Computed values

At the r²SCAN+rVV10 level, Sr₃P in R3̄m shows a permittivity at 633 nm (ε1) of 0.17 and a permittivity at 633 nm (ε2) of 5.5.
According to r²SCAN, SrNi₂IrGa₄ in R3̄m has a permittivity at 633 nm (ε1) of -3.8 and a permittivity at 633 nm (ε2) of 15.
According to r²SCAN, Th₃AgC in Cmcm has a permittivity at 633 nm (ε1) of -10 and a permittivity at 633 nm (ε2) of 21.
According to r²SCAN, YNiSi in Pnma has a permittivity at 633 nm (ε1) of 3.7 and a permittivity at 633 nm (ε2) of 17.
According to r²SCAN, Sc2Co in I4/mcm has a permittivity at 633 nm (ε1) of -0.50 and a permittivity at 633 nm (ε2) of 21.
At the r²SCAN level, La2Pt6GaB in I4mm shows a permittivity at 633 nm (ε1) of -5.2 and a permittivity at 633 nm (ε2) of 23.
According to r²SCAN, Zr₅Ga₂Se₂ in Cmce has a permittivity at 633 nm (ε1) of 2.9 and a permittivity at 633 nm (ε2) of 16.
According to r²SCAN, Sc₃ZrC₂S₂ in P3m1 has a permittivity at 633 nm (ε1) of 14 and a permittivity at 633 nm (ε2) of 7.1.
At the r²SCAN level, BaAgAuZn in R3m shows a permittivity at 633 nm (ε1) of -10 and a permittivity at 633 nm (ε2) of 9.7.
At the r²SCAN+rVV10 level, TiBi₄ in Ibam shows a permittivity at 633 nm (ε1) of -3.0 and a permittivity at 633 nm (ε2) of 29.
According to r²SCAN, Ta14WRu in Cmmm has a permittivity at 633 nm (ε1) of -2.8 and a permittivity at 633 nm (ε2) of 17.
At the r²SCAN level, BaCuP₂ in P2/m shows a permittivity at 633 nm (ε1) of 3.7 and a permittivity at 633 nm (ε2) of 6.2.
At the r²SCAN level, Rh₅Sn₂Ge in Pbam shows a permittivity at 633 nm (ε1) of -3.6 and a permittivity at 633 nm (ε2) of 25.
According to r²SCAN, V₆AuGa in Pm3̄ has a permittivity at 633 nm (ε1) of 0.31 and a permittivity at 633 nm (ε2) of 29.
At the r²SCAN level, BaPd2As2 in P21/m shows a permittivity at 633 nm (ε1) of -4.9 and a permittivity at 633 nm (ε2) of 7.8.
According to r²SCAN, Ca₃Ni₄Zn₂ in C2/m has a permittivity at 633 nm (ε1) of -5.2 and a permittivity at 633 nm (ε2) of 14.
At the r²SCAN level, Zr₈ON₂ in C2/m shows a permittivity at 633 nm (ε1) of 3.4 and a permittivity at 633 nm (ε2) of 20.
According to r²SCAN, Ca₂NiCu in Amm2 has a permittivity at 633 nm (ε1) of -3.4 and a permittivity at 633 nm (ε2) of 15.
According to r²SCAN, SmRuGe in P4/nmm has a permittivity at 633 nm (ε1) of 6.0 and a permittivity at 633 nm (ε2) of 14.
At the r²SCAN level, Pd₄Zn₂GaSn in P4/mmm shows a permittivity at 633 nm (ε1) of -6.1 and a permittivity at 633 nm (ε2) of 4.6.
At the r²SCAN level, YHfCu₁₀ in Pmmm shows a permittivity at 633 nm (ε1) of -8.7 and a permittivity at 633 nm (ε2) of 12.
According to r²SCAN, Ni₃Si in Pm3̄m has a permittivity at 633 nm (ε1) of -14 and a permittivity at 633 nm (ε2) of 31.
At the r²SCAN level, CaPd₄Si₄ in P4₂/nmc shows a permittivity at 633 nm (ε1) of 2.0 and a permittivity at 633 nm (ε2) of 22.
At the r²SCAN level, LaZn₃Ga₃ in P2₁/m shows a permittivity at 633 nm (ε1) of -4.1 and a permittivity at 633 nm (ε2) of 33.
According to r²SCAN+rVV10, Cu₂Sb₂Se₅ in C2/m has a permittivity at 633 nm (ε1) of 12 and a permittivity at 633 nm (ε2) of 8.3.
At the r²SCAN level, La₂Cu₃Zn in Fmmm shows a permittivity at 633 nm (ε1) of -13 and a permittivity at 633 nm (ε2) of 7.5.
According to r²SCAN, Zr2Ti3Al in P-62c has a permittivity at 633 nm (ε1) of 3.6 and a permittivity at 633 nm (ε2) of 28.
According to r²SCAN, SrAg4Ga2 in P42/mnm has a permittivity at 633 nm (ε1) of -11 and a permittivity at 633 nm (ε2) of 16.
At the r²SCAN level, Sr₃Ag₃Zn₈ in Immm shows a permittivity at 633 nm (ε1) of -15 and a permittivity at 633 nm (ε2) of 14.
According to r²SCAN, CoRuAlSi in Pmmm has a permittivity at 633 nm (ε1) of 9.0 and a permittivity at 633 nm (ε2) of 17.
At the r²SCAN level, V3AuN in Pm-3m shows a permittivity at 633 nm (ε1) of 6.3 and a permittivity at 633 nm (ε2) of 26.
According to r²SCAN, LaPtInGa2 in P4/nmm has a permittivity at 633 nm (ε1) of -3.7 and a permittivity at 633 nm (ε2) of 27.